Calculated properties

[r²SCAN] As1 Dy1 Te1(102) surface (Pnma), top layer As, then Te (remark: 4f levels left out): average surface stress (fxx + fyy)/2 (positive in tension) = 0.6 N/m